DFT results

1. initially bare ZrN(100), after adsorbing 7.2 Cl per nm², reaction HCl(g) → Cl(surface) + 1/2 H2(g), 0.84 nm² cell: r²SCAN+rVV10 (remark: not checked against measurements) mean reaction energy between zero coverage and this coverage -2.13 eV
2. diamond(111), with one H on each top C atom, after replacing 13.7 H per nm² by Cl, reaction H(surface) + HCl(g) → Cl(surface) + H2(g), 0.88 nm² cell: rev-vdW-DF2//r²SCAN+rVV10 (remark: r2SCAN+rVV10 missed its lab check on metals; this coverage is unstable against its neighbours, or a lower structure was missed) mean reaction energy between zero coverage and this coverage 2.03 eV, average ΔE of reaction over the coverage range from 9.1 per nm² to the present coverage 3.73 eV
3. Br-covered InP(110) at a coverage of 4.1 Br atoms/nm², starting from the clean surface, reaction HBr(g) → Br(surface) + 1/2 H2(g), 1.47 nm² cell: r²SCAN+rVV10 (remark: this method missed its lab check on metals; a rebuilt layer, which a real surface needn't reach) mean reaction energy between zero coverage and this coverage -1.29 eV
4. initially bare Rh(100), after adsorbing 27.9 F per nm², reaction F(g) → F(surface), 1.15 nm² cell: RPBE//r²SCAN+rVV10 (remark: r2SCAN+rVV10 missed its lab check; a rebuilt layer, which a real surface needn't reach; its electronic state is in doubt; r2SCAN+rVV10's magnetism here may be an artefact) mean reaction energy between zero coverage and this coverage -2.86 eV